Hf₂CrN₃ (C2/m, no. 12) (atomic ordering with C2/m symmetry) was studied in DFT (r2SCAN) (remark: doubtful: it includes the strain energy of another functional's geometry), where its E_f equals -1.5 eV/atom.
Within HSE06@PBE, β-Sn3N4 (P63/m) is found to have a calculated bandgap of 1.3 eV. As measured, Sn3N4 (γ, spinel, Fd-3m) has a band gap of 1.55 eV.
Within DFT (PBEsol), GeSiO₄ (P6̄m2, no. 187) (pressure: 8 GPa) is found to have a cell volume per atom of 18 A^3/atom.
TaWNb₂P₄ (Amm2, no. 38) was studied in DFT (r2SCAN), where its calculated bandgap equals 0.0 eV.